[r2SCAN+rVV10] LiMg3Pd3GeSb2 (Imm2): contrast of the reflectance between polarisations at 633 nm = 3 points, redness a* less yellowness b* = 54
[r²SCAN] In2Ga3O7 (R-3m): contrast of the reflectance between polarisations at 633 nm = 10 points, mean ε2 of the transitions between bands from 800 to 2500 nm = 4.4, mean absorption of a small sphere in water from 700 to 1350 nm = 39.8 μm² per μm³, mean absorption of a small sphere in water from 400 to 700 nm = 1.8 μm² per μm³
[r²SCAN] Hg2TeF5 (Fmm2): contrast of the reflectance between polarisations at 633 nm = 85 points
[r2SCAN+D4] Y2Hg9Ge4F24 (P-1): contrast of the reflectance between polarisations at 633 nm = 61 points
[r²SCAN] Ca3Sc4O8 (P4332): contrast of the reflectance between polarisations at 633 nm = 0 points, mean ε2 of the transitions between bands from 800 to 2500 nm = 2.4, mean absorption of a small sphere in water from 700 to 1350 nm = 44.3 μm² per μm³, mean absorption of a small sphere in water from 400 to 700 nm = 5.3 μm² per μm³
[r²SCAN] SrBiTiNbO6 (F-43m): contrast of the reflectance between polarisations at 633 nm = 0 points, mean ε2 of the transitions between bands from 800 to 2500 nm = 13.9, mean absorption of a small sphere in water from 700 to 1350 nm = 8.9 μm² per μm³, mean absorption of a small sphere in water from 400 to 700 nm = 41.9 μm² per μm³
[r2SCAN+rVV10] ScZrN2 (P63/mmc): contrast of the reflectance between polarisations at 633 nm = 7 points
[r2SCAN+rVV10] Ba2SnSbO6 (P4/mmm): contrast of the reflectance between polarisations at 633 nm = 4 points, mean ε2 of the transitions between bands from 800 to 2500 nm = 5.0, mean absorption of a small sphere in water from 700 to 1350 nm = 13.8 μm² per μm³, mean absorption of a small sphere in water from 400 to 700 nm = 12.9 μm² per μm³
[r²SCAN] Sm3Cu2O6 (I4/mmm): contrast of the reflectance between polarisations at 633 nm = 11 points, mean ε2 of the transitions between bands from 800 to 2500 nm = 0.0, mean absorption of a small sphere in water from 700 to 1350 nm = 19.7 μm² per μm³, mean absorption of a small sphere in water from 400 to 700 nm = 4.6 μm² per μm³
[r²SCAN] Ca11Bi2O11 (I4/mmm): contrast of the reflectance between polarisations at 633 nm = 73 points
[r²SCAN] Li16Cu5Al11 (F-43m): contrast of the reflectance between polarisations at 633 nm = 0 points, redness a* less yellowness b* = 60
[r²SCAN] LaMg2N2 (P-3m1): contrast of the reflectance between polarisations at 633 nm = 6 points, mean ε2 of the transitions between bands from 800 to 2500 nm = 0.6, mean absorption of a small sphere in water from 700 to 1350 nm = 20.6 μm² per μm³, mean absorption of a small sphere in water from 400 to 700 nm = 12.8 μm² per μm³